Calculated properties

Compound	Symmetry	Functional	Magnetic moment per atom [μB per atom]
LaReIrSi2	I-4m2	r²SCAN	0.00